Formula	Symmetry	Case	Functional	Mean distance from Ge to its 8 nearest neighbours [Å]	Mean distance from Sn to its 8 nearest neighbours [Å]
Hf6SnGeN2	C2/m	2 + 2 superlattice	r2SCAN	2.779	2.911